Within DFT (r2SCAN), RbKLiAs [P2_1/m] is found to have a CBM effective mass of 0.20 m0.